Compound & Symmetry & System & Theory & Remark & Result \\
\hline
Al5P3As2 & C2 & - & PET-MAD-S 1.6 (machine-learned potential) & - & lowest zone-center optical phonon frequency (negative if imaginary) 132.0 cm^-1 \\
CaLa$_2$CoO$_6$ & R-3 & - & MACE-MPA-0 (machine-learned potential) & - & lowest zone-center optical phonon frequency (negative if imaginary) 88.67 cm^-1 \\
MgBeCd4Se6 & P3m1 & - & SevenNet-0 (machine-learned potential) & - & lowest zone-center optical phonon frequency (negative if imaginary) 19.66 cm^-1 \\
MnNi7 & Cmmm & - & PET-OMat-S (machine-learned potential) & - & lowest zone-center optical phonon frequency (negative if imaginary) 147.6 cm^-1 \\
Ca$_5$In$_4$Sn & P4/mmm & - & MACE-MPA-0 (machine-learned potential) & - & lowest zone-center optical phonon frequency (negative if imaginary) 40.32 cm^-1 \\
V$_2$PdPtGe$_2$ & Pmc2$_1$ & - & MACE-MPA-0 (machine-learned potential) & not the ground state & lowest zone-center optical phonon frequency (negative if imaginary) 62.69 cm^-1 \\
AuCu$_5$Sn$_2$ & Pmm2 & - & SevenNet-l3i5 (machine-learned potential) & - & lowest zone-center optical phonon frequency (negative if imaginary) 50.68 cm^-1 \\
MnV2B4 & Immm & - & MACE-MPA-0 (machine-learned potential) & - & lowest zone-center optical phonon frequency (negative if imaginary) 172.9 cm^-1 \\
La3Au3Sb2AsH3 & R3 & - & PET-MAD-S 1.6 (machine-learned potential) & - & lowest zone-center optical phonon frequency (negative if imaginary) 34.88 cm^-1 \\
ZrFe$_2$In & P4/mmm & - & MACE-MPA-0 (machine-learned potential) & - & lowest zone-center optical phonon frequency (negative if imaginary) 114.1 cm^-1 \\
PbMgSnS$_3$ & P3m1 & - & PET-OMAD-S (machine-learned potential) & - & lowest zone-center optical phonon frequency (negative if imaginary) 45.80 cm^-1 \\
Zn3CuO & Pm-3m & - & BEEF-vdW & - & lowest zone-center optical phonon frequency (negative if imaginary) -142.6 cm^-1 \\
Ir2NiCu2Al5 & Cm & - & MACE-MPA-0 (machine-learned potential) & - & lowest zone-center optical phonon frequency (negative if imaginary) 84.42 cm^-1 \\
CsScH2P2O8 & P21/c & +4.5% uniaxial strain along [100], other dimensions held & r2SCAN & - & lowest zone-center optical phonon frequency (negative if imaginary) 32.40 cm^-1; average ε$_∞$ 2.672; static refractive index n(0) averaged over directions 1.635 \\
ZnAl$_4$As$_4$Te & R3m & - & MACE-MPA-0 (machine-learned potential) & - & lowest zone-center optical phonon frequency (negative if imaginary) 38.82 cm^-1 \\
RbLiZrF6 & P312 & - & PBEsol & - & lowest zone-center optical phonon frequency (negative if imaginary) 64.66 cm^-1; average ε$_∞$ 2.029; static refractive index n(0) averaged over directions 1.424; optical anisotropy Δn (n$_e$ − n$_o$) -0.021 \\